First-principles data

Within DFT-r2SCAN, the (100) surface of SrNbO3 [I4/mcm] (11.3 Å film) is found to have a work function of 2.56 eV.